Computed values

1. the gas-phase dissociative ionization e⁻ + Ta(iPr)F4 → Ta(iPr)F3 + F⁺ + 2 e⁻: B2GP-PLYP-D3(BJ)//ωB97X-D3(BJ) (remark: not checked against measurements) thermochemical threshold energy at 0 K 23.47 eV
2. dissociation of adsorbed CH into adsorbed C and H atoms on Ir(111) with 7.8 preadsorbed CH per nm², 1.03 nm² surface supercell: rev-vdW-DF2 (remark: this method missed its lab check on clean surfaces' barriers) activation barrier from the adsorbed reactant 1.30 eV, reverse activation barrier from the separately adsorbed products 0.45 eV, energy of the transition state less that on the clean surface, both relative to the gas 0.83 eV
3. (101)-oriented alpha-cristobalite SiO$_2$ with 4.9 Q3 Si-OH surface sites per nm², loss peak (mostly the O-H stretch of weakly hydrogen-bonded OH bonded to Si) in the infrared difference spectrum (after less before, reacting groups only, field normal to the surface, 20 cm-1 line width) of the step O-H* + Ru(EtCp)(dmpd) → O-Ru(EtCp)* + Hdmpd (dmpd = 2,4-dimethylpentadienyl), 1.6 nm² supercell: r2SCAN+rVV10 (remark: not checked against measurements; the product may have lower forms) infrared intensity lost (per cell, as that of one line of the same height) 18 km/mol
4. α-Al2O3 (R-3c), Hg on Al's site, in its lowest form at each charge: DD-r2SCAN (remark: not checked against measurements) transition level above valence band (+1/0) 2.51 eV, pressure coefficient of the transition level's height above the valence band (+1/0) 6 meV/GPa, pressure coefficient of the transition level's depth below the conduction band (+1/0) 44 meV/GPa
5. anatase-type TiO$_2$ containing 1 oxygen vacancy and 1 Ti-site Ca for every 8 formula units, stress-free Cm phase, most stable arrangement tested, ideal anatase frame with a ≤ b: DFT (PBEsol) (remark: not checked against measurements; the anatase cell is probably only metastable) lattice constant a 3.762 Å, lattice constant b 3.821 Å, lattice constant c 10.061 Å, volume per formula unit 36.16 Å³, largest deviation of a cell angle from 90° 0.3 degrees
6. short-circuited ZrB$_2$(0001)/Pca2_1-Hf$_{0.5}$Zr$_{0.5}$O$_2$(001)/ZrB$_2$(0001) heterostructure with each electrode terminated by its Zr plane, single-domain ordered-alloy film of 8 cation layers, abrupt interfaces, AlB$_2$-type ZrB$_2$ coherently strained to the film, cubic fluorite as the polarization reference: r2SCAN+rVV10 (remark: not checked against measurements) lower principal strain of the electrode to fit the film (positive if tensile) -4.6 %, higher principal strain of the electrode to fit the film (positive if tensile) -4.3 %
7. beryllium–zirconium neutral-atom pair in isolation, lowest-energy electronic solution found, head-on encounter, energy as E$_{CM}$: scalar-relativistic PBE0 (remark: not checked against measurements) distance of closest approach (at 1000 eV) 0.3492 Å, distance of closest approach (at 3000 eV) 0.2059 Å
8. amorphous In-Ga-O with In:Ga = 3:1, O atom (bonded to 3 In at 2.02 to 2.07 Å), defect-free quenched configuration #4: LAK on r2SCAN geometries (remark: such values missed their lab check; a learned potential made the glass) quadrupole coupling C_Q of ¹⁷O 5.41 MHz
9. wurtzite AlN (P63mc), B on Al's site next to C on N's site, charge -1: DFT (r2SCAN) (remark: such values missed their lab check) initial-state N 1s binding-energy shift from the perfect crystal (one atom 2.1 Å from the defect's centre) -0.39 eV, initial-state N 1s binding-energy shift from the perfect crystal (mean over 2 atoms 2.2 Å from the defect's centre) -0.32 eV, initial-state N 1s binding-energy shift from the perfect crystal (one atom 3.0 Å from the defect's centre) -0.76 eV, initial-state N 1s binding-energy shift from the perfect crystal (mean over 4 atoms 3.3 Å from the defect's centre) -0.64 eV
10. otherwise bare Si(001)-(2×1) with one P atom immediately beneath the site, reaction H* + H* → H2(g) (recombinative desorption) at the two atoms of one dimer (Si-H and Si-H), surface cell area 2.36 nm²: transition-state theory on rev-vdW-DF2//r2SCAN+rVV10 (remark: r2SCAN+rVV10 missed its lab check on barriers) log10 of the rate constant of crossing the barrier in s⁻¹ (400 °C) -4.4, log10 of the rate constant of crossing the barrier in s⁻¹ (600 °C) -0.3, log10 of the rate constant of crossing the barrier in s⁻¹ (800 °C) 2.3, log10 of the rate constant of crossing the barrier in s⁻¹ (1000 °C) 4.1
11. Te-substituted α-PbO$_2$-type TiO$_2$ (1 Te_Ti per 16 f.u.), no external stress: HSE06 on r2SCAN+rVV10 geometries (remark: the same calculation in r2SCAN+rVV10 missed its lab check; these methods wrongly put other TiO2 phases below rutile; the α-PbO2-type cell's phonons weren't tested) energy relative to the rutile phase -11.3 meV per formula unit
12. SiO$_2$/Si(001) interface, Si dangling bond (backed by three Si) with added F (charge 0; at the interface; nearest its centre are F at 0.8 Å, Si at 0.8 Å and Si at 2.7 Å) in a stack: PBEsol on HSE06 geometries (remark: atoms' shifts narrowly missed their lab check; one small model of the interface) initial-state Si 2p binding-energy shift caused by the defect (mean over 2 atoms 4.1 Å from the defect's centre) 0.04 eV, initial-state Si 2p binding-energy shift caused by the defect (one atom 4.2 Å from the defect's centre) 0.01 eV, initial-state Si 2p binding-energy shift caused by the defect (one atom 4.3 Å from the defect's centre) 0.00 eV
13. 4H-carborundum, Na replacing C (NaC), 2b site, CN = 4 (Si), d$_{avg}$ = 1.88 Å: DFT (r2SCAN) (remark: this charge state isn't settled) distance from the Na atom to its nearest neighbour, Si (charge +3) 2.27 Å, displacement of the Na atom from the lattice site (charge +3) 1.26 Å, distance from the Na atom to its nearest neighbour, Si (charge +2) 2.30 Å, displacement of the Na atom from the lattice site (charge +2) 1.24 Å, distance from the Na atom to its nearest neighbour, Si (charge +1) 2.33 Å, displacement of the Na atom from the lattice site (charge +1) 0.95 Å
14. Al–Br bond cleavage (Al(CH$_3$CH(CH$_2$)CH$_3$)3Br* → Al(CH$_3$CH(CH$_2$)CH$_3$)3* + Br*) on the Al/Sc termination of Al$_3$Sc(111): harmonic transition-state theory on optB88-vdW//rev-vdW-DF2 (remark: the same calculation in rev-vdW-DF2 missed its lab check on barriers; only an estimate, as no saddle converged) log10 of the forward rate constant in s⁻¹ (200 °C) 8.8, log10 of the forward rate constant in s⁻¹ (300 °C) 9.5, log10 of the forward rate constant in s⁻¹ (400 °C) 10.0, log10 of the backward rate constant in s⁻¹ (300 °C, per site at unit coverages) 6.9
15. oxygen vacancy (V_O) in low-density amorphous InGaZnO$_4$ (ρ = 5.53 g/cm³), 168-atom model no. 2, E$_F$ = E$_{CBM}$, chemical potential from ½O$_2$: HISS (remark: a learned potential made the glass; not checked against measurements) formation energy at the most stable site (charge +2) 4.08 eV, formation energy at the most stable site (charge 0) 3.46 eV
16. hydroxylated (-111) surface of monoclinic ZrO$_2$ with 4.5 bridging OH groups per nm², Cl atom (in Cl3Hf; bonded to Hf, and to Zr of the surface; accepting an H bond from O) of the adsorbed product of the step O-H* + HfCl4 → O-HfCl3* + HCl, adsorption density 0.75 nm⁻²: r2SCAN+rVV10 (remark: the product may have lower forms) bond length Cl-Hf 2.48 Å, bond length Cl-Zr (to the surface) 2.86 Å, hydrogen-bond length from H to its acceptor (accepted from O) 2.23 Å, height above the adsorbate-free surface's top heavy atom 1.5 Å
17. pristine NiAl(110), C atom (bonded to 3 H and N; one of 8 alike) of intact adsorbed Sn(NMe2)4, adsorption density 1.08 nm⁻²: PBEsol ΔSCF on r2SCAN+rVV10 geometries (remark: not checked against measurements; partly dissociated, with a bond stretched by over 18%) core-level C 1s binding-energy shift (relative to C bonded to 3 H and N in gaseous Sn(NMe2)4, after adding the adsorbate-free surface's work function) -0.99 eV
18. amorphous Ga2O3, O atom (bonded to 3 Ga; 2.85 Å from the defect) at an O vacancy (charge +2; the missing O was bonded to 3 Ga; nearest metals Ga at 2.0 Å, Ga at 2.1 Å, Ga at 2.7 Å, Ga at 3.0 Å and Ga at 3.0 Å): LAK on r2SCAN geometries (remark: such values missed their lab check; a learned potential made the glass) quadrupole coupling C_Q of ¹⁷O 3.73 MHz
19. Ge$_4$Se$_3$S (P-1), As replacing Ge (AsGe), ordered alloy, Wyckoff position 2i, coordination 1 S + 2 Se, d$_{avg}$ = 2.53 Å, Δμ = 0 relative to the pure elements: rev-vdW-DF2 with HSE06 band edges (remark: not checked against measurements) formation energy with Fermi level in mid gap 0.91 eV, most stable charge with Fermi level in mid gap 1 e
20. TS1 structure for attack of HF on Si(CH$_3$)$_2$(NH$_2$)-NHSiH$_3$ (a molecular model of SiCN) leading to Si–N cleavage in water, 3 further explicit waters, etchant at 1 mol/L, associative path; at this point: Si-F forms: ωB97M-V/SMD//B3LYP-D4 Si-N Wiberg bond order (bond to the leaving group) 0.83, intrinsic atomic orbital charge on the central Si 1.59 e, intrinsic atomic orbital charge on the leaving N -1.17 e, Si-F Wiberg bond order (forming bond) 0.12
21. monoclinic hafnium dioxide, C-Sr pair (CO–SrHf), charge +2, at a 3-fold site of O, C1 symmetry, local vibrational mode: the 2nd highest of 3, mainly a stretch of O-C: HSE06 at r2SCAN's lattice (remark: its lab check passed, but had no case like this) harmonic wavenumber 1171 cm-1
22. gaseous AlHMe, name: hydrido(methyl)aluminium: ωB97X-D3(BJ) Al-H distance (center to ligand) 1.605 Å, Al-C distance 1.965 Å, C-Al-H angle 117 degrees
23. molybdenum (Mo) (Im-3m), randomly placed Si atoms on Mo sites, 6.0 defects per 100 lattice sites, static lattice, directionally averaged: PBEsol + Kubo-Greenwood (remark: not checked against measurements) residual resistivity 41.3 μΩ cm, residual resistivity per defect concentration 6.9 μΩ cm per % of sites
24. amorphous In-Zn-O with In:Zn = 5:1, O atom (bonded to 3 In; 2.92 Å from the defect) (the lower in coupling of 2 such) at interstitial H (charge -1; as H on metal; nearest metals In at 1.8 Å, In at 2.6 Å, In at 2.7 Å, In at 3.0 Å and In at 3.1 Å): LAK on r2SCAN geometries (remark: such values missed their lab check; a learned potential made the glass; usually not the lowest form at this charge) quadrupole coupling C_Q of ¹⁷O -4.02 MHz
25. the reaction SiF* → F* + Si* on Si-terminated MnP-type RhSi(011) (axes b < a < c): optB88-vdW//rev-vdW-DF2 (remark: not checked against measurements) reaction energy (each species adsorbed separately) -0.36 eV
26. amorphous 2:2:1 indium-gallium-zinc oxide, O atom (of a hydroxyl; neighbours In at 2.17 Å (which has 6 O), In at 2.24 Å (6 O), In at 2.28 Å (6 O); H at 0.988 Å; 0.99 Å from the defect) at interstitial H (charge +1; as a hydroxyl; nearest metals In at 2.3 Å, Ga at 2.6 Å, In at 2.6 Å, In at 2.7 Å and Ga at 2.9 Å): LAK ΔSCF on r2SCAN geometries (remark: a learned potential made the glass; without the cell's charged background, about 0.2 eV higher per unit of positive charge) core-level O 1s binding-energy shift (relative to its element's mean in the defect-free film) 1.33 eV
27. gas-phase dissociative electron attachment e⁻ + AlMe2(OtBu) → AlMe2⁻ + OtBu: B2GP-PLYP-D3(BJ)//ωB97X-D3(BJ) (remark: not checked against measurements) thermochemical threshold energy at 0 K 4.32 eV
28. clean W(110), C atom (in C10H9ClHf; bonded to 2 C and Hf, and to 2 W of the surface) of reacted HfCp2Cl2 (split into C10H9ClHf (on W), H (on W) and Cl (on W)), adsorption density 0.88 nm⁻²: RPBE ΔSCF on r2SCAN+rVV10 geometries (remark: its lab check passed, but had no case like this; other products may be lower) core-level C 1s binding energy (from the Fermi level, calibrated to one measured line) 284.27 eV
29. Si(110), with one H on each top Si atom, etch step (*Si)(*SiH)2SiH + HBr(g) → (*Si)(*SiH)2SiBr + H2(g) (HBr replacing H), 1.25 nm² cell: rev-vdW-DF2//r2SCAN+rVV10 (remark: not checked against measurements; includes a rearrangement after desorption) desorption energy of the gaseous product -0.75 eV
30. amorphous Si$_3$N$_4$ slab bearing 4.3 NH$_2$ and 4.3 NH per square nanometer of surface, band of the symmetric N-H stretch of weakly hydrogen-bonded NH2 bonded to Si (one mode per cell), 1.2 nm² supercell: r2SCAN+rVV10 (remark: not checked against measurements; one small patch, and a learned potential made the glass) infrared intensity (per cell, field normal to the surface) 5.0 km/mol
31. amorphous Ga-Zn oxide (Ga:Zn = 1:5), Zn atom (bonded to 4 O at 1.93 to 2.14 Å), defect-free, quenched sample 2: DFT (r2SCAN) (remark: such values missed their lab check; a learned potential made the glass) quadrupole coupling C_Q of ⁶⁷Zn -20.7 MHz, field-gradient asymmetry η 0.48
32. gas-phase ion-pair formation e⁻ + 4-ClC6H4NH2 → C6H6N⁺ (SMILES Nc1cc[c]cc1) + Cl⁻ + e⁻, parent molecule: 4-chloroaniline: r2SCAN-D4//ωB97X-D3(BJ) (remark: not checked against measurements) thermochemical threshold energy at 0 K 7.96 eV